With PET-MAD-S 1.6 (machine-learned potential), we obtain for AuSr2 [Pnnm] a volume of 41 Å³ per atom.
Calculations on AgIrCaBaN [Imma] ((001)-plane biaxial strain: -0.5%) with DFT-r2SCAN yield a longest distance from Ag to its first shell of neighbours of 3.308 Å and a strain normal to the (001) plane of 0.474 %.
Calculations on PtSn3S6Se2 [P3m1] (uniaxial strain ∥ [11-20]: +1.2%) with PET-OMat-S+D3(BJ) (machine-learned potential) yield a lowest optical phonon at the zone centre (negative if imaginary) of 17.38 cm⁻¹.
Calculations on SnYLaSe [R3m] with OFR2 yield a density of states within about 0.2 eV of the Fermi level of 0.361 states/eV per atom and a mean Fermi velocity of 3.894 10⁵ m/s.